{"compound": "H-covered GaP(001)-2×2", "system": "neutral Bi atom on P's site, 1.18 nm² periodic cell with one H atom on every dimer", "method": "ωB97M-V//r2SCAN+rVV10", "remark": "r2SCAN+rVV10 missed its lab check", "segregation energy from the ninth atomic layer to the top atomic layer (a threefold site next to one anion) (negative if favourable) [eV]": -1.49, "segregation energy from the ninth to the third atomic layer (negative if favourable) [eV]": -0.72, "segregation energy from the ninth to the fifth atomic layer (negative if favourable) [eV]": -0.06, "E_seg (atomic layer 9 → 7, negative = favorable) [eV]": -0.15}